Calculated properties

r2SCAN+rVV10 gives a (114)-oriented surface of Bi₂ZnSr (space group I4/mmm, No. 139) a surface formation energy of 0.68 J m-2.

r2SCAN+U predicts that a (100)-oriented surface of MoTlF₄ (space group C2/c, No. 15) has a surface formation energy of 0.26 J m-2.